HfNb2C3 (space group Immm, orthorhombic), cell parameters taken from Nb2TiC3 by r2SCAN => electron-phonon mass enhancement parameter λ 0.588, electronic MFP λ_e (T = 300 K) 6.197 nm
Hf6NbCr2In3 (space group Cmmm) by HSE06 => electronic density of states near the Fermi level (within about 0.4 eV) 0.460 states/eV per atom, largest normal-mode wavenumber at the simulation cell's Brillouin-zone center 247.7 1/cm